extra lanthanum atom in porous organosilicate glass (SiCOH) with a 2:3 methyl-to-Si ratio, charge state 0, averaged over the lowest-energy site in each cell
functional: r2SCAN
remark: the glass is a bond-switching model
La Bader charge: 1.93 e
M$_{tot}$: 1 μB

TaSi$_{2}$ (No. 180), lanthanum-on-silicon substitution
functional: r2SCAN
net Bader charge of lanthanum: 0.72 e
local magnetic moment on La: 0 μB
relaxation volume ΔV$_{rel}$: 20.4 Å³
minimum La-Ta distance: 2.77 angstrom
minimum La-Si distance: 2.82 angstrom